Computed values

With r2SCAN, we obtain for Na2Au3In (R-3m) an average volume per atom of 21 Å3/atom. Calculations on Tl₂TeBr₂Cl₄ (I4/m) with r²SCAN+rVV10 yield a mass density of 5.26 g/cm^3, an energy relative to competing phases of -1 meV/atom and an atomisation energy per atom of 2.63 eV per atom.